First-principles data

* schiavinatoite (NbBO4): hybrid DFT (HSE06) calculated least direct gap 4.33 eV, calculated band gap with spin-orbit coupling 4.30 eV, density 5.29 g/cm³, energy above competing phases -27 meV/atom; vs measured: density = 5.27 g/cm³ (zircon type, X-ray density)
* TcBe3 (space group Pm-3m), (1 1 0) face: DFT (r2SCAN) surface energy 2.6 J/m2
* TiTa2S6 (space group P-31m), (0001) face: r²SCAN+rVV10 work function 5.3 eV
* AgGa3 (space group Pm-3m): r²SCAN+rVV10 energy of formation 0.1 eV/atom
* CuBe2CoO4 (space group R-3m): r²SCAN+U energy of formation -2.0 eV/atom
* LuCl (space group P-6m2): DFT (r2SCAN) net moment 0.0 μB/atom
* Cu2BeSiSe4 (space group I-4): DFT-PBEsol bulk modulus 79 GPa
* Hg2WO4 (mercurous tungstate) (space group C2/c): r²SCAN+U volume 16 Å³/atom
* Mg14CdZnO16 (space group P4/mmm): hybrid DFT (HSE06) volume 10 Å³/atom
* Ra3PbO (space group R-3): DFT (r2SCAN) energy of formation -1.1 eV/atom
* CuB3SeS3 (space group C2/m), (1 0 0) face: DFT (r2SCAN) surface energy 0.6 J/m2
* LiMoO2 (space group P-1), temperature: 300: DFT (r2SCAN) lattice thermal conductivity in its best direction at 300 K by the Boltzmann equation in r2SCAN 7.08 W/(m K), mean lattice thermal conductivity with one isotope of each element at 300 K by the Boltzmann equation in r2SCAN 5.46 W/(m K), share of the heat-carrying phonons' scattering that is by four-phonon collisions at 300 K by the Boltzmann equation in r2SCAN 24.0 %, free path beyond which half of the heat is carried at 300 K by the Boltzmann equation in r2SCAN 24.0 nm, lattice thermal conductivity along a at 300 K by the Boltzmann equation in r2SCAN 7.05 W/(m K), lattice thermal conductivity along b at 300 K by the Boltzmann equation in r2SCAN 6.11 W/(m K)